Computed values

compound; symmetry; system; theory; remark; result
Si(100)-(2×1) with the dangling bond of every dimer atom saturated by one H; -; "Br atom (in Br3Hf; bonded to Hf; one of 3 alike) of the adsorbed product of the step Si-H* + HfBr4 → Si-HfBr3* + HBr, adsorption density 0.85 nm⁻²"; r2SCAN ΔSCF on r2SCAN+rVV10 geometries; "its lab check passed, but had no case like this; the product may have lower forms"; Br 3d5/2 core-electron binding energy (CEBE) from the adsorbate-free substrate's vacuum level on a scale anchored to one measured line 74.66 eV
HfO₂ on In₃GaZn₂O₈ (both amorphous); -; "O atom (bonded to 4 Hf at 2.03 to 2.42 Å; 4.8 Å into the amorphous HfO2 from the interface) in a stack"; r2SCAN ΔSCF on HSE06 geometries; "atoms' shifts narrowly missed their lab check; one small model of the interface; includes this model's interface dipole"; core-level shift (CLS) of O 1s from its mean binding energy at interior sites of the amorphous In₃GaZn₂O₈ 0.08 eV
a-Ga-Zn-O (cation ratio Ga:Zn = 1:1); -; "Ga atom (neighbours O at 1.82, 1.83, 1.83 and 1.88 Å; nearest metal Ga at 3.03 Å; 2.47 Å from the defect) at interstitial H (charge 0; as H on metal; nearest metals Zn at 1.8 Å, Zn at 1.9 Å, Ga at 2.5 Å, Ga at 3.2 Å and Zn at 3.5 Å)"; r2SCAN meta-GGA; "a learned potential made the glass; the structure isn't a minimum in HSE06; this method's Ga and In couplings were 30 to 70% too small in two measured radicals; the isotropic part lacks core polarization; this form is never the stable one in HSE06"; "isotropic average Tr(A)/3 of the ⁶⁹Ga hyperfine tensor -31.3 MHz; smallest-magnitude principal component of the ⁶⁹Ga HFC tensor -30.7 MHz; ⁶⁹Ga HFC tensor principal value of intermediate magnitude -31.3 MHz; ⁶⁹Ga HFC tensor principal value of greatest magnitude -31.7 MHz"
gaseous MoCl4(OiPr); -; -; PBE0-D3(BJ); -; "shortest Mo-Cl bond in the coordination sphere of the central atom 2.252 Å; r_max(Mo–Cl), central atom to ligand 2.324 Å; r(Mo-O) between the central atom and the ligand 1.767 Å; IAO charge on the central Mo 1.36 e; q_Bader(Mo), central atom 2.23 e"
SiO2 on Si(001); -; "added S atom (bonded to 1 H at 1.34 Å and 1 Si at 2.12 Å with an angle of 91°; 2.7 Å into the amorphous SiO2 from the interface) at a Si dangling bond (backed by three O) with added SH (charge 0; 3.3 Å into the amorphous SiO2 from the interface) in a stack"; HSE06 hybrid DFT; one small model of the interface; ground-state IAO charge of S -0.30 e
β-Si₃N₄(0001) substrate with 6.0 OH sites/nm² and 6.0 NH sites/nm²; -; ordered monolayer of the aminosilane C6H17NSi (O-H* + R-SiMe2(NMe2) → O-SiMe2R* + HNMe2, R = ethyl), 2 × 10¹⁴ molecules/cm², 1 per cell; r2SCAN+rVV10 on rev-vdW-DF2 geometries; not checked against measurements; grafting energy per molecule from the vapour onto the ungrafted surface (favourable when negative) -1.04 eV
gas-phase reaction W(C2H4)(CO)5 → W(CO)5 + C2H4; -; -; PBE0-D3(BJ); -; "W-L bond length in the reactant (L = leaving ligand, bound through C) 2.394 Å; Wiberg-Mayer bond order to the leaving group (total) 0.67; q_Bader(LG), reactant (LG = leaving group) -0.11 e; vertical bond dissociation energy, electronic energy only 187 kJ mol⁻¹"
gaseous HfCp; -; name: (cyclopentadienyl)hafnium; B2GP-PLYP-D3(BJ)//ωB97X-D3(BJ); "not checked against measurements; spin-contaminated; a ground state's spin is unsure"; adiabatic ionization energy 5.93 eV
rhombohedral IGZO (ZnInGaO₄); R3m, rhombohedral; Ba incorporated on the In sublattice; HSE06 hybrid DFT; not checked against measurements; emission linewidth at 300 K for electron capture by the 0 charge state 0.55 eV
polar orthorhombic (Pca21) Hf0.5Zr0.5O2 with Ce on 6.25% of the cation sites; -; (111) film at -2% biaxial strain, one quasi-random Hf15Zr15Ce2O64 cell; HSE06 on r2SCAN+rVV10 geometries; not checked against measurements; theoretical bandgap energy (counting any defect levels) 4.09 eV
short-circuited Pt/PbTiO₃/Pt heterostructure (tetragonal P4mm film, all layers (001)-oriented); -; 17 cation planes thick, ending in TiO2, fcc Pt strained to fit the film, abrupt single-domain model, with Nb in place of all the outermost cations at its top interface; RPBE on r2SCAN+rVV10 geometries; "not checked against measurements; such voltages were far off in lab checks, mostly with the wrong sign"; built-in bias Vbi (TE minus BE electron barrier, D = 0) -0.14 V
orthorhombic Cu₃Al intermetallic; Pmmn, orthorhombic; off-stoichiometric with 0.2 at% extra Cu, axes chosen so that a < b; RPBE + dilute-defect thermodynamics; "the same calculation in r2SCAN missed its lab check on diffusion in compounds; a lower path may exist"; "apparent a-axis diffusion activation energy at 300 °C, Al antisite–vacancy complex mechanism, formation plus migration 2.19 eV; Q_eff for a-axis diffusion via divacancies at 300 °C, E_f + Em 2.72 eV"